r²SCAN+rVV10 gives SiO2-ZrO2-P2O5 glass (23.6 mol% ZrO2 and 2.6 mol% P2O5, balance SiO2) (remark: a learned potential made the glass; this method failed its lab check; its conductivities tend to be low) a Allen-Feldman thermal conductivity (600 K) of 0.903 W/(m K).
DFT-r2SCAN predicts that electrons trapped by the film itself in amorphous ZrSiO4 (mean over sites) (remark: the same calculation in HSE06 failed its lab check; a learned potential made the glass) has a transition level above valence band (0/-1) of 4.13 eV, a transition level above valence band (-1/-2) of 4.35 eV and a transition level above valence band (0/-2) of 4.24 eV.
r²SCAN with HSE06's shift predicts that Se47Ge25Te23As5 glass (remark: a learned potential made the glass) has a refractive index at 1550 nm of 3.123.
r²SCAN+rVV10 predicts that Si0.65B0.35O0.95N0.58 glass (remark: a learned potential made the glass) has a density of 2.413 g/cm³, a Young's modulus of 110.749 GPa, a mean coordination of the cations of 3.639, a mean bond length of 1.599 Å and a formation energy of -2.042 eV/atom.